Calculated properties

* tetragonal RuNi4Al5 (space group P4/mmm), (110)-oriented surface, 8.2 Å film: DFT (r2SCAN) computed VBM–CBM gap 0.00 eV
* triclinic Hf4TaSSe9 (space group P1), point defect V_Hf⁰ (site 2 of 4), 30-atom cell, from the pure elements: r²SCAN+D3(BJ) (remark: doubtful: the cell, or its vacuum, may be too small for this result) E_form 5.90 eV
* tetragonal MgZnGa6 (space group P4/mmm), point defect Al_Ga (next to 8 Ga, 2 Mg and 2 Zn), 1 in 24: DFT (r2SCAN) average DOS within approximately ±0.4 eV of the Fermi level 0.343 states/eV per atom
* tetragonal Sr4Mg3Al (space group P4/mmm): DFT-PBEsol minimum optical phonon frequency ω_min at the Γ point (imaginary modes negative) 54.36 1/cm
* rhombohedral Pd4Ga3Ge (space group R3): SG4 average DOS within approximately ±0.4 eV of the Fermi level 0.222 states/eV per atom
* cubic MgZrPtAg (space group F-43m), point defect Ta_Zr, 1 in 8: hybrid DFT (HSE06) (remark: doubtful: it includes the strain energy of another functional's geometry) substitution energy E_sub 1.35 eV
* cubic Ti6Ga2Se (space group Fm-3m): TM atomic volume 17.4 A^3/atom
* monoclinic Hf2Sn2S7Se (space group Pm): r²SCANh computed largest gap near EF 0.894 eV, computed E_LUMO − E_HOMO 0.894 eV